Computed values

crystal; space group; functional; magnetic moment [μB/atom]
BeMgAsN₃; Cc; DFT-HSE06; 0.00